Calculated properties

When the second transition state (TS2) on the pathway in which HF2⁻ attacks MoO2(OH)-OMoO2OH (a cluster representing MoO3) in water and breaks its Mo–O bond (1 further explicit water, etchant at 1 mol/L, a path on which the metal first binds the new group; at this point: Mo-F forms and H transfer) is calculated with ωB97M-V/SMD//B3LYP-D4, the Mo-O Wiberg bond order (bond to the leaving group) is 0.67, the intrinsic atomic orbital charge on the central Mo is 1.93 e, the intrinsic atomic orbital charge on the leaving O is -0.81 e and the Mo-F Wiberg bond order (forming bond) is 0.16.